| Formula | Symmetry | Case | Functional | Remark | Formation energy [eV] |
|---|---|---|---|---|---|
| MoW2N3 | R32 | neutral N vacancy (VN), relative to the pure elements, supercell of 24 atoms | revTPSS | doubtful: it includes the strain energy of another functional's geometry | 0.02 |
| Ru4Ge3Si | R3 | neutral Ge-on-Si antisite, 32-atom cell, from the pure elements | SevenNet-l3i5 (machine-learned potential) | - | 0.65 |
| WC-type niobium mononitride | - | neutral N vacancy (VN), 36-atom supercell, Nb-rich conditions | LDA | - | 2.04 |
| MgZn3O4 | Pm-3m | neutral O vacancy (VO) (next to 2 Mg and 4 Zn), relative to the pure elements, supercell of 32 atoms | PBE | doubtful: it includes the strain energy of another functional's geometry | 4.83 |
| InGaAlN3 | P3m1 | neutral H in an interstitial position (H(i)), relative to the pure elements, supercell of 24 atoms | LDA | doubtful: it includes the strain energy of another functional's geometry | 1.62 |
| In2AsSb | P-4m2 | neutral In-on-Sb antisite (InSb), relative to the pure elements, supercell of 32 atoms | PBEsol | doubtful: it includes the strain energy of another functional's geometry | 1.28 |
| PdTaNbS6 | - | neutral Pd-on-S antisite (PdS) (site 1 of 6) in a sheet, relative to the pure elements, supercell of 27 atoms | LDA | doubtful: it includes the strain energy of another functional's geometry | 2.77 |
| rucklidgeite (PbBi2Te4) | R-3m | neutral Bi vacancy, 28-atom cell, from the pure elements | rev-vdW-DF2 | - | 2.46 |
| NaLiTaNbO6 | C2 | neutral O vacancy (VO) (site 2 of 3), relative to the pure elements, supercell of 30 atoms | SevenNet-l3i5 (machine-learned potential) | - | 5.72 |
| Ge5Si7 | P3m1 | neutral Ge vacancy (VGe) (site 4 of 5), 36-atom supercell, Si-rich conditions | PBEsol | - | 3.14 |
| CsRb | P4/mmm | neutral Cs vacancy, 32-atom cell, Cs-rich | LDA | doubtful: it includes the strain energy of another functional's geometry | 0.53 |
| InTe (indium(II) telluride) | I4/mcm | neutral In vacancy (VIn) (4-fold site), 32-atom supercell, In-rich conditions | PBE | doubtful: it includes the strain energy of another functional's geometry | 1.34 |
| Hf2GeSiO8 | I-4 | neutral Si-on-Hf antisite (SiHf) (site 1 of 2), relative to the pure elements, supercell of 24 atoms | revTPSS | doubtful: it includes the strain energy of another functional's geometry | 5.29 |
| CaSc2CO2 | I4/mmm | neutral O vacancy (VO), relative to the pure elements, supercell of 30 atoms | PBE | - | 6.15 |
| BeGeAsP | Pm | neutral P vacancy (VP) (next to 3 Be and 1 Ge), relative to the pure elements, supercell of 32 atoms | rSCAN | doubtful: it includes the strain energy of another functional's geometry | 2.05 |
| B2AsSb | R3m | neutral As vacancy (VAs), relative to the pure elements, supercell of 28 atoms | PBEsol | - | 5.64 |